Computed values

When gaseous OsS3⁺ (doublet, cation of: osmium trisulfide) is calculated with ωB97X-D3(BJ), the distance between the central Os atom and a coordinating S atom is 2.045 Å and the ∠S–Os–S is 114 °.